Calculated properties

## HfZrCO (R3m)
DFT (PBEsol) results
cell parameter a: 3.241 Å
c-axis length: 16.03 Å
ρ: 10.17 g/cm3
mean nearest-neighbor separation: 2.260 Å
minimum nearest-neighbour distance: 2.220 Å

## Mo2SSe2Te (P3m1), Bi substituting for Te, 1 in 4
PBE+D3(BJ) results
cell parameter a: 3.302 Å
c-axis length: 12.76 Å
mean distance between the dopant and its 3 nearest neighbours: 2.878 Å
atomic volume change ΔΩ/Ω0: 0.251 %

## 211 MAX phase AlZr₂C, boron incorporated on the carbon sublattice, substitution level 1/8
DFT (PBEsol) results
cell parameter a: 3.301 Å
c-axis length: 14.55 Å
mean distance between the dopant and its 6 nearest neighbours: 2.326 Å
atomic volume change ΔΩ/Ω0: 0.833 %

## InAlN2 (Pmc21)
DFT (PBE) results
cell parameter a: 3.322 Å
b lattice parameter: 5.816 Å
c-axis length: 5.424 Å

## Al₆NbTa (C2/m), mercury incorporated on the aluminum sublattice (next to 8 Al, 2 Nb and 2 Ta), substitution level 1/36
DFT (PBEsol) results
cell parameter a: 9.378 Å
b lattice parameter: 3.841 Å
c-axis length: 7.677 Å
mean distance between the dopant and its 12 nearest neighbours: 2.856 Å
atomic volume change ΔΩ/Ω0: 0.943 %

## Ga₃In₂As₅ (Imm2)
DFT (PBE) results
cell parameter a: 4.189 Å
b lattice parameter: 20.94 Å
c-axis length: 5.940 Å
ρ: 5.184 g/cm3
mean nearest-neighbor separation: 2.533 Å
minimum nearest-neighbour distance: 2.503 Å

## AlScAs₂ (R3̄m), tin incorporated on the aluminum sublattice, substitution level 1/7
DFT (PBE) results
cell parameter a: 3.831 Å
c-axis length: 19.09 Å
mean distance between the dopant and its 6 nearest neighbours: 2.837 Å
atomic volume change ΔΩ/Ω0: 2.668 %

## SnInAu (R3̄m)
DFT (PBEsol) results
cell parameter a: 4.669 Å
c-axis length: 22.88 Å
ρ: 9.930 g/cm3
mean nearest-neighbor separation: 2.831 Å
minimum nearest-neighbour distance: 2.822 Å

## PtTe (R3̄m)
DFT (PBEsol) results
cell parameter a: 3.957 Å
c-axis length: 19.91 Å
experiment: a = 3.963, c = 19.983 Å (ZrCl type, monoclinic structure described in idealised rhombohedral symmetry, hexagonal axes)

## TaZr₂C₂N (I4/mmm)
DFT (r2SCAN) results
cell parameter a: 3.259 Å
c-axis length: 13.73 Å

## Ga₃AsSb₂ (I4̄m2), selenium incorporated on the arsenic sublattice, 11.1% Se doping
DFT (PBEsol) results
cell parameter a: 4.235 Å
c-axis length: 17.88 Å
mean distance between the dopant and its 4 nearest neighbours: 2.620 Å
atomic volume change ΔΩ/Ω0: 0.700 %

## β-Ag₂Se, sulfur incorporated on the selenium sublattice, substitution level 1/8
DFT (PBEsol) results
cell parameter a: 4.482 Å
b lattice parameter: 6.898 Å
c-axis length: 7.309 Å
mean distance between the dopant and its 6 nearest neighbours: 2.590 Å
atomic volume change ΔΩ/Ω0: -1.181 %

## MoHfSe₄ (P3̄m1), antimony incorporated on the selenium sublattice (site 2 of 4), 12.5% Sb doping
PBE+D3(BJ) results
cell parameter a: 3.409 Å
c-axis length: 26.18 Å
mean distance between the dopant and its 3 nearest neighbours: 3.068 Å
atomic volume change ΔΩ/Ω0: 0.472 %

## GeSi2N4 (Pm)
DFT-LDA results
cell parameter a: 7.711 Å
b lattice parameter: 2.957 Å
c-axis length: 7.739 Å

## Lu₄S₅O (C2)
DFT (r2SCAN) results
cell parameter a: 11.42 Å
b lattice parameter: 6.462 Å
c-axis length: 6.793 Å
conventional unit-cell parameter β: 120.3 deg

## VHf₂S₆ (C2/m)
PBE+D3(BJ) results
cell parameter a: 12.91 Å
b lattice parameter: 3.489 Å
c-axis length: 8.269 Å
ρ: 5.546 g/cm3
mean nearest-neighbor separation: 2.454 Å
conventional unit-cell parameter β: 105.2 deg